Calculations on interstitial H in Rb3VO4 (Pnma) with r2SCAN, against HSE06's band edges yield a donor level below the CBM of 1.77 eV, an acceptor ionization energy of 3.74 eV, an energy separation between the deepest defect level and the nearest band edge of 1.77 eV and a formation energy of H_i⁺ at the VBM relative to H2 gas of -1.99 eV. Calculations on Cu11O3 (Cmme) with r2SCAN yield a bulk modulus B of 125 GPa.